Compound, Space group, Case, Theory, Quantum efficiency at 248 nm [%]
γ′-V₂O₅, #62, "wavelength: 248, thickness: 2000, diameter: 80, bias: 5, gap: HSE06, bands: semilocal", "a photodiode's simulation (drift-diffusion, with HSE06's gap and AMSET on r2SCAN's bands)", 100